With r²SCAN ΔSCF, we obtain for a Ga atom (neighbours O at 1.83, 1.85 and 1.93 Å; H at 1.57 Å; nearest metal Ga at 2.99 Å; 1.57 Å from the defect) at an O vacancy holding two H (charge 0; as two H on metals; the missing O was bonded to 2 Ga and 1 Zn; nearest metals Zn at 1.7 Å, Ga at 2.0 Å, Ga at 2.7 Å, Zn at 2.8 Å and Zn at 3.5 Å) in InGaZnO₄ (amorphous, low density, 5.24 g/cm³) (remark: not checked against measurements; a learned potential made the glass; includes a lasting rearrangement of the glass) a Ga 2p XPS binding energy shift vs. the mean over Ga atoms in the defect-free film of 0.23 eV.